Computed values

[r2SCAN+rVV10] dried a-SiO₂ with strained, exposed Si atoms and 1.4 free OH groups per nm², O atom (bonded to 2 O) of intact adsorbed O3, surface coverage 0.69 nm⁻² (remark: one small patch, and a learned potential made the glass; the surface is metastable, as it has a lower form): shortest bond length O-O = 1.23 Å, longest bond length O-O = 1.46 Å, height above the adsorbate-free surface's top heavy atom = 1.2 Å
[r2SCAN+rVV10] MgO(111) (hydroxylated, bridging OH: 13.1 nm⁻²), O atom (in C5H5MgO3; bonded to 2 O) of the adsorbed product of the step O-Mg(C5H5)* + O3 → O-Mg(C5H5O3)* (earlier: MgCp2 binds at O-H and loses Cp as CpH), surface coverage 1.09 nm⁻² (remark: the product may have lower forms): shortest bond length O-O = 1.44 Å, longest bond length O-O = 1.45 Å, height above the adsorbate-free surface's top heavy atom = 4.7 Å